Task: estimate the r2SCAN result for Hf3CoNi2Al3 intermetallic (space group No. 189).
Answer: DOS within ~0.4 eV of EF 0.583 states/eV per atom

Task: estimate the r2SCAN+rVV10 result for Pt2CuAl3 intermetallic (space group No. 115).
Answer: DOS within ~0.4 eV of EF 0.369 states/eV per atom

Q: What does vdW-DF3-opt2 give for the titanium gallium nitride Ti10Ga6N (space group No. 162)?
A: The DOS within ~0.4 eV of EF is 0.928 states/eV per atom.

Task: estimate the rev-vdW-DF2 result for Hf6N2O (space group P-31m).
Answer: DOS within ~0.4 eV of EF 0.654 states/eV per atom